Calculated properties

[DFT (PBE)] YNiSi3(100) (space group Cmmm), 7.8 Å thick (remark: doubtful: it includes the strain energy of another functional's geometry): surface energy σ = 1.5 J/m2
[DFT (PBEsol)] ScV4N5(101) (space group P4/mmm), 11.3 Å thick (remark: doubtful: it includes the strain energy of another functional's geometry): surface energy σ = -0.2 J/m2
[PET-OMAD-S (machine-learned potential)] zincblende CuBr(110), 4.0 Å thick: surface energy σ = 0.1 J/m2
[DFT-LDA] TaNb2CN2(010) (space group Immm), 6.6 Å thick: surface energy σ = 1.8 J/m2
[DFT (PBEsol)] RhCo (space group C2/m), (001) surface, 15.8 Å film: surface energy σ = 2.7 J/m2
[DFT-LDA] ZrMoN2(11-20) (space group P-6m2), 8.9 Å thick (remark: doubtful: it includes the strain energy of another functional's geometry): surface energy σ = 2.1 J/m2
[MACE-MPA-0 (machine-learned potential)] TaN (space group P63/mmc), (10-10) surface, 5.1 Å film: surface energy σ = 1.9 J/m2
[SevenNet-l3i5 (machine-learned potential)] TiFeSb4(100) (space group I422), 10.0 Å thick: surface energy σ = 0.2 J/m2
[SevenNet-0+D3(BJ) (machine-learned potential)] HgCdSe2(11-20) (space group P3m1), 6.6 Å thick: surface energy σ = 0.3 J/m2
[DFT (PBEsol)] AlSb(110) (space group F-43m), 4.4 Å thick: surface energy σ = 0.5 J/m2
[DFT (PBEsol)] PtPdGeSi(100) (space group Pmn21), 7.2 Å thick (remark: doubtful: it includes the strain energy of another functional's geometry): surface energy σ = 1.6 J/m2
[WC] Mn2As(100) (space group P4/nmm), 8.9 Å thick (remark: doubtful: it includes the strain energy of another functional's geometry): surface energy σ = 1.7 J/m2
[DFT-LDA] In2Al2N3As (space group Cm), (010) surface, 7.0 Å film (remark: doubtful: it includes the strain energy of another functional's geometry): surface energy σ = 1.0 J/m2
[PET-MAD-S 1.6 (machine-learned potential)] K2PdAs2(100) (space group Cmcm), 13.2 Å thick: surface energy σ = 0.3 J/m2
[DFT (PBE)] Si2CGe(11-20) (space group P3m1), 3.5 Å thick: surface energy σ = 0.6 J/m2
[DFT (PBEsol)] ZrWC2(11-20) (space group P-6m2), 4.6 Å thick: surface energy σ = 3.5 J/m2
[PET-OMat-S (machine-learned potential)] CoNiAl2(110) (space group Pmm2), 8.7 Å thick: surface energy σ = 1.3 J/m2
[PET-OMAD-S (machine-learned potential)] HfWO4 (space group Cmmm), (010) surface, 13.9 Å film: surface energy σ = 1.0 J/m2
[rVV10] AuCu3-type YIn3(111), 5.3 Å thick (remark: doubtful: it includes the strain energy of another functional's geometry): surface energy σ = 0.9 J/m2
[PET-OMat-S (machine-learned potential)] GaBP2 (space group P3m1), (11-20) surface, 3.5 Å film: surface energy σ = 0.4 J/m2
[DFT (PBE)] Pb2SSe(11-20) (space group R-3m), 8.6 Å thick: surface energy σ = 0.2 J/m2
[DFT (PBEsol)] chalcopyrite AgGaS2(110), 4.1 Å thick (remark: doubtful: it includes the strain energy of another functional's geometry): surface energy σ = 0.4 J/m2
[revPBE] HfSiSe(100) (space group P4/nmm), 3.6 Å thick (remark: doubtful: it includes the strain energy of another functional's geometry): surface energy σ = 1.2 J/m2
[DFT (PBEsol)] Ge4SSeTe2(010) (space group Cm), 8.0 Å thick: surface energy σ = 0.3 J/m2
[DFT (PBE)] Na2PdC2(11-20) (space group P-3m1), 8.9 Å thick (remark: doubtful: it includes the strain energy of another functional's geometry): surface energy σ = 0.4 J/m2
[vdW-DF-cx] Ti3CN2 (space group P-3m1), (10-10) surface, 10.5 Å film (remark: doubtful: it includes the strain energy of another functional's geometry): surface energy σ = 3.5 J/m2
[DFT (PBE)] rocksalt YN(001) (space group Fm-3m), 14.7 Å thick: surface energy σ = 1.0 J/m2
[MEAM (force field)] hcp Rh (space group P63/mmc), (10-11) surface, 10.3 Å film: surface energy σ = 2.7 J/m2
[DFT-LDA] Ag2CuSn(010) (space group P21/m), 9.1 Å thick (remark: doubtful: it includes the strain energy of another functional's geometry): surface energy σ = 0.9 J/m2
[PBE+D3(BJ)] alpha-LiAlO2 (space group R-3m), (11-20) surface, 4.2 Å film (remark: doubtful: it includes the strain energy of another functional's geometry): surface energy σ = 2.6 J/m2
[r2SCAN meta-GGA] C40 NbSi2(0001) (space group P6422), 11.0 Å thick (remark: doubtful: it includes the strain energy of another functional's geometry): surface energy σ = 2.4 J/m2
[EAM (force field)] Fe (space group Fm-3m), (111) surface, 9.8 Å film: surface energy σ = 1.2 J/m2; vs experiment: Fe (bcc, Im-3m): mean surface energy 2.1 J/m²